Calculated properties

With r2SCAN meta-GGA, we obtain for SrIn$_{2}$N$_{2}$ in No. 166 a largest eigenvalue of κ$_{lat}$ (r2SCAN, phonon BTE, T = 300 K) of 16.74 W/(m·K).
Calculations on ε-silver vanadium oxide in No. 12 with r2SCAN meta-GGA yield a largest eigenvalue of κ$_{lat}$ (r2SCAN, phonon BTE, T = 300 K) of 3.14 W/(m·K).
Calculations on AsPO$_{5}$ in No. 19 with r2SCAN meta-GGA yield a largest eigenvalue of κ$_{lat}$ (r2SCAN, phonon BTE, T = 300 K) of 16.05 W/(m·K).
Calculations on Rh2O3(II)-type gallium sesquioxide with r2SCAN meta-GGA yield a largest eigenvalue of κ$_{lat}$ (r2SCAN, phonon BTE, T = 300 K) of 10.11 W/(m·K).
Calculations on CdIn2GeAs4 in I-42m with r2SCAN+rVV10 yield a largest eigenvalue of κ$_{lat}$ (r2SCAN, phonon BTE, T = 300 K) of 10.02 W/(m·K).
Calculations on Ba2ZnP2 in Ibam with r2SCAN+rVV10 yield a largest eigenvalue of κ$_{lat}$ (r2SCAN, phonon BTE, T = 300 K) of 2.64 W/(m·K).
Calculations on MgHgSe$_{2}$ in No. 122 (temperature: 300) with r2SCAN+rVV10 yield a largest eigenvalue of κ$_{lat}$ (r2SCAN, phonon BTE, T = 300 K) of 0.74 W/(m·K), a Tr(κ$_{L}$)/3 of the isotopically pure material at 300 K (BTE, r2SCAN functional) of 0.66 W/(m·K), a proportion of heat-carrying phonon scattering due to four-phonon interactions in an r2SCAN BTE calculation at 300 K of 36.7 %, a phonon MFP at 50% of cumulative κ$_{L}$ at 300 K from the Boltzmann transport equation with r2SCAN of 8.6 nm, an a-axis lattice thermal conductivity at 300 K (r2SCAN, phonon BTE) of 0.61 W/(m·K) and a r2SCAN lattice thermal conductivity κ$_{L}$ in the b direction at 300 K from the phonon Boltzmann equation of 0.61 W/(m·K).
Calculations on AgZn$_{2}$InTe$_{4}$ in No. 121 with r2SCAN+rVV10 yield a largest eigenvalue of κ$_{lat}$ (r2SCAN, phonon BTE, T = 300 K) of 3.79 W/(m·K) and an increase in lattice thermal conductivity on isotopic purification at 300 K (dispersion-corrected r2SCAN) of 0.9 %.